Compound	Space group	System	Theory	Remark	Result
P-4m2 AlInP2(100) [zincblende (110)] on I4/m Ga2Te5(121)	-	-	r²SCAN+rVV10 with HSE06 band edges	-	VBO (AlInP2 relative to Ga2Te5) -0.438 eV; CBO (AlInP2 relative to Ga2Te5) 0.254 eV
Ga(100)/Ag3PS4(010) interface	-	-	r²SCAN+rVV10	-	shortest interatomic distance across the interface 2.48 Å; potential step due to the interface dipole -0.417 eV
ZnSe(110)/C-type Pr2O3(110) interface	-	-	r²SCAN+rVV10	-	W_sep 1.29 J m⁻²; shortest interatomic distance across the interface 1.93 Å; potential step due to the interface dipole 2.60 eV
Ta8CoSi3	P4/mcc	partner: Cu(111), face: (1 0 0)	a learned potential, on a structure that it relaxed and DFT didn't	-	MLIP work of adhesion Wad with Cu(111) (MLIP-relaxed structure, no DFT relaxation) 4.43 J m⁻²; MLIP wetting ratio with Cu(111) (MLIP-relaxed structure, no DFT relaxation) 1.24
AgIn5Se8(001) grown on Ge(100)	-	-	r²SCAN+rVV10 with HSE06 band edges	-	VBO (AgIn5Se8 relative to Ge) -1.29 eV; CBO (AgIn5Se8 relative to Ge) -0.782 eV
L10 CoNi	P4/mmm	(101) surface	r²SCAN	-	specific surface energy 2.28 J m⁻²
tetragonal MoO2(100)/MgI2(0001) interface, fit 2	-	-	r²SCAN+rVV10	this method failed a lab check: work of separation	W_sep 0.255 J m⁻²
P6/mmm LaZn5(11-21) on Fm-3m CaO(100)	-	-	r²SCAN+rVV10	-	shortest interatomic distance across the interface 2.34 Å; potential step due to the interface dipole 1.83 eV
YScO3(100) grown on cubic ZnS(100), fit 2	-	-	r²SCAN+rVV10 with HSE06 band edges	-	VBO (YScO3 relative to ZnS) -1.80 eV; CBO (YScO3 relative to ZnS) 1.10 eV
Zn0.125Cd0.875Se/MgSe0.75Te0.25 heterojunction, pseudomorphic on Zn0.25Cd0.75Se(001)	-	-	HSE06 + spin-orbit coupling	-	CBO (MgSe0.75Te0.25 relative to Zn0.125Cd0.875Se) 1.23 eV; VBO (Zn0.125Cd0.875Se relative to MgSe0.75Te0.25) 0.254 eV; calculated band gap Eg of Zn0.125Cd0.875Se 1.44 eV; calculated band gap Eg of MgSe0.75Te0.25 2.92 eV
Cu(100)/YP(100) interface	-	-	r²SCAN+rVV10	-	W_sep 2.00 J m⁻²; shortest interatomic distance across the interface 2.42 Å; contact potential difference 0.595 eV
PtGe(001) on a NaCl(100) substrate	-	-	r²SCAN+rVV10 with HSE06 band edges	this method failed a lab check: a barrier's change between two metals on one substrate	electron injection barrier 3.20 eV; hole injection barrier 3.48 eV